First-principles data

Q: What does PBEsol give for HfMoN (P3m1)?
A: The minimum optical phonon frequency ω_min at the Γ point (imaginary modes negative) is 139.8 cm⁻¹.